Calculated properties

Y3NiIn5 (space group P-62m) was studied in r2SCAN, where its mean Bader charge (Y) equals 1.57 e, its mean Bader charge (Ni) equals -0.95 e and its mean Bader charge (In) equals -0.75 e.
Ba2YO4 (space group I4/mmm) was studied in r2SCAN, where its interband ε2 (3 eV) equals 0.00 and its interband ε2 (5 eV) equals 0.09.
Within r2SCAN, ZrCuGe (space group P4/nmm) is found to have a volume of 16.3 Å³ per atom.
Within r2SCAN, HfPd2Zn3 (space group P6/mmm) is found to have a permittivity at 633 nm (ε1) of -4.9 and a permittivity at 633 nm (ε2) of 13.
Within r2SCAN, KTe3O6F (space group R-3) is found to have an electron effective mass of 1.30 electron masses.
Within r2SCAN, Pd4PtAu (space group P4/mmm) is found to have a bulk modulus of 190 GPa.
MgZrPdAu (space group F-43m) was studied in r2SCAN, where its states at the Fermi level per eV per atom of its element (Zr 4d) equals 1.34, its states at the Fermi level per eV per atom of its element (Pd 4d) equals 0.27 and its states at the Fermi level per eV per atom of its element (Au 5d) equals 0.13.
Y6CN2 (space group C2/m) was studied in r2SCAN+rVV10, where its elastic constant (C11) equals 116 GPa, its elastic constant (C12) equals 35.1 GPa, its elastic constant (C13) equals 57.8 GPa, its elastic constant (C22) equals 181 GPa, its elastic constant (C23) equals 37.2 GPa and its elastic constant (C33) equals 148 GPa.
Within r2SCAN, Ir2Si (space group Pnma) is found to have a states at the Fermi level of 0.45 per eV per atom.
Ag9Au2Sn (space group P4/mmm) was studied in r2SCAN, where its bulk modulus equals 104 GPa.
Within HSE06, Ba6AsP2S (space group P21/c) is found to have a computed band gap of 0.00 eV.
Within r2SCAN, PbHfF6 (space group Cmme) is found to have an electron mass (along a) of 0.65 m_e, an electron mass (along c) of 18 m_e and an electron mass (along b) of 38 m_e.